Computed values

## subsurface interstitial O under the Si/Ti-terminated TiSi(210) surface, axes b < c < a, the most weakly bound atom of an adsorbed layer of 5.1 O atoms/nm² (5 per cell), with the others left on the surface, most stable site 2.15 to 4.3 Å deep
RPBE on rescaled rev-vdW-DF2 geometries results
remark: the same calculation in rev-vdW-DF2 missed its lab check on pure metals
E − E(O on surface): 2.10 eV

## subsurface interstitial O under the Ru(0001) surface, the most weakly bound atom of an adsorbed layer of 10.5 O atoms/nm² (6 per cell), with the others left on the surface, most stable site 2.15 to 4.3 Å deep
rev-vdW-DF2 results
remark: this method missed its lab check on pure metals
E − E(O on surface): 3.30 eV